Calculated properties

We ran r²SCAN on AcZnSbO5 (space group C2/c) and found that its atomic volume is 13.9 Å³ per atom.

We ran r2SCAN+U on tetragonal Ca3Ni2O12V3 (space group I-42d, no. 122) and found that its atomic volume is 11.9 Å³ per atom.

We ran r2SCAN+rVV10 on monoclinic Sb4SnTe7 (space group P2_1/m, no. 11) and found that its shortest Sb–Te distance is 2.82 Å and its shortest Sn–Te distance is 2.94 Å.

When rhombohedral ClLi7N2 (space group R-3m, no. 166) is calculated with r²SCAN, the shortest Li–N distance is 1.91 Å and the shortest Li–Cl distance is 2.51 Å.

We ran r²SCAN on orthorhombic GaGeTi (space group Cmcm, no. 63) and found that its free-carrier plasma energy without interband screening is 4.54 eV, its minimum principal-axis bare plasma energy ħω_p,min is 3.88 eV, its lowest plasmon frequency is 17.15 eV, its solar absorptance αs (opaque) is 45 %, its T_lum (film thickness 10 nm) is 18 % and its spectral extent of optical hyperbolicity is 0.00 eV.

We ran r2SCAN+U on rhombohedral Ni5O24P6Sb (space group R3, no. 146) and found that its shear modulus G is 50.3 GPa, its Young's modulus of elasticity is 130 GPa, its Poisson's ratio σ is 0.29, its mass density is 3.81 g/cm³, its bulk modulus B is 104 GPa and its universal anisotropy is 0.08.

We ran r2SCAN + spin-orbit coupling on monoclinic As14Sr3 (space group P2_1/c, no. 14) and found that its r2SCAN band gap with spin-orbit coupling is 1.31 eV.

When trigonal BiCdF6 (space group P-31c, no. 163) is calculated with HSE, the calculated bandgap is 0.93 eV.

When monoclinic Al4La3Zn2 (space group C2/m, no. 12) is calculated with r²SCAN, the total magnetic moment per atom is 0.08 Bohr magnetons per atom.

We ran r²SCAN on Cu2Au2Ge (space group C2/m) (remark: elastically unstable) and found that its mass density is 13 g/cm³.

When tetragonal FeZn3 (space group P4/mmm, no. 123) is calculated with r²SCAN, the heat of formation is 0.00 eV per atom.

When tetragonal AlBaGa (space group P4/nmm, no. 129) is calculated with r²SCAN, the atomic volume is 27.9 Å³ per atom.

When CaEu(CN2)Cl2 (space group Cm) is calculated with r²SCAN, the DOS effective mass md* of the conduction band is 2.3 m₀, the CB effective density of states at 300 K is 8.7e+19 per cm³, the ΔE to next CB (same spin) is 0.45 eV, the E_CBM(opposite spin) − E_CBM is 0.31 eV, the density of states effective mass of holes is 22 m₀ and the NV (300 K) is 2.5e+21 per cm³.

When orthorhombic Be2CdSe3 (space group Fdd2, no. 43) is calculated with r²SCAN, the shortest Be–Se distance is 2.21 Å and the shortest Cd–Se distance is 2.60 Å.

We ran r²SCAN on orthorhombic BaMgPd2 (space group Pmmn, no. 59) and found that its shortest Mg–Pd distance is 2.67 Å and its shortest Ba–Pd distance is 3.30 Å.

In the lab, CsReO4 (orthorhombic H0_4, Pnma) shows a density of 4.99 g/cm³. We ran r²SCAN on alpha-cesium perrhenate (space group I4_1/amd, no. 141) and found that its mass density is 4.94 g/cm³.

We ran r²SCAN on orthorhombic ScSi3 (space group Cmcm, no. 63) and found that its single-crystal elastic constant C44 is 71.8 GPa, its single-crystal elastic constant C55 is 103 GPa and its single-crystal elastic constant C66 is 74.2 GPa.

When cubic N8Ti7Zr (space group Fm-3m, no. 225) is calculated with r²SCAN, the heat of formation is -1.91 eV per atom.

We ran r²SCAN on monoclinic La5Li3O12Sr3 (space group Pm, no. 6) and found that its heat of formation is -3.15 eV per atom.

When rhombohedral SbSe2Zr2 (space group R-3m, no. 166) is calculated with r2SCAN+rVV10, the intraband plasma frequency is 2.80 eV, the root-mean-square Fermi velocity is 3.82 ×10⁵ m/s, the ρ0λ product is 25.2 ×10⁻¹⁶ Ω m², the plasma frequency along the direction where it is lowest is 0.95 eV, the maximum plasma frequency is 3.36 eV and the ρ × λ (best axis) is 17.6 ×10⁻¹⁶ Ω m².

We ran r²SCAN on tetragonal In2MgSrZn (space group I-4m2, no. 119) and found that its intraband plasma frequency is 5.19 eV, its root-mean-square Fermi velocity is 7.87 ×10⁵ m/s, its ρ0λ product is 15.1 ×10⁻¹⁶ Ω m², its plasma frequency along the direction where it is lowest is 5.04 eV, its maximum plasma frequency is 5.47 eV and its ρ × λ (best axis) is 13.5 ×10⁻¹⁶ Ω m².

We ran r²SCAN on monoclinic Cl5Dy3O6Si2 (space group C2/m, no. 12) and found that its single-crystal elastic constant C46 is 1.3 GPa.

We ran r2SCAN+rVV10 on C2H18CdN2O12S2 (space group P-1) and found that its heat of formation is -0.97 eV per atom.

We ran r²SCAN on Cr2PdC (space group R3m) and found that its heat of formation is 0.01 eV per atom.

We ran r2SCAN+rVV10 shifted to the HSE06 gap on triclinic C15H15NO4 (space group P-1, no. 2) and found that its n(589 nm) at 32° from the a axis is 1.64, its index of refraction at 589 nm for light polarized 48° from the c-axis is 1.90 and its refractive index for 589 nm light polarised at an angle of 34° to the b-axis is 1.99.

We ran r2SCAN+rVV10 on Tl3Mn2USe6 (space group C2/m) and found that its electron effective mass at 11° from [10−1] is 0.62 m₀, its electron effective mass at 21° from [101] is 2.2 m₀ and its effective electron mass in the b direction is 2.7 m₀.

When monoclinic SrCu(OH)4·H2O (space group P2/c, no. 13) is calculated with r²SCAN, the total magnetic moment per atom is 0.00 Bohr magnetons per atom.

We ran r2SCAN+rVV10 on C10H6Cl2N2O2 (space group P21/c) and found that its mean Bader atomic volume of carbon is 8.6 Å3, its mean Bader atomic volume of hydrogen is 5.8 Å3, its mean Bader atomic volume of oxygen is 15.0 Å3, its mean Bader atomic volume of nitrogen is 16.8 Å3 and its mean Bader atomic volume of chlorine is 30.2 Å3.

When Sn2BiAs (space group R-3m) is calculated with r2SCAN+rVV10, the mean Bader atomic volume of tin is 24.8 Å3, the mean Bader atomic volume of bismuth is 32.6 Å3 and the mean Bader atomic volume of arsenic is 26.2 Å3.

When tetragonal IrLaPdSb2 (space group P4/nmm, no. 129) is calculated with r²SCAN, the optical reflectivity R at 450 nm is 41 %, the optical reflectivity R at 550 nm is 39 %, the optical reflectivity R at 633 nm is 40 % and the optical reflectivity R at 650 nm is 40 %.

We ran r2SCAN+rVV10 shifted to the HSE06 gap on trigonal AsBaCd2P (space group P3m1, no. 156) and found that its long-wavelength refractive index is 3.24, its high-frequency relative permittivity is 10.5, its refractive index at 589 nm is 3.90, its birefringence in the long-wavelength limit is 0.098, its birefringence Δn at 589 nm is 0.071 and its E_onset (direct absorption, α = 1/μm) is 1.32 eV.

Experimentally, CoNi3 (Fm-3m) has an ordered moment of 1.9 μB (for Co, neutron diffraction). We ran r²SCAN on tetragonal CoNi3 (space group P4/mmm, no. 123) and found that its m(Co) is 1.99 μ_B.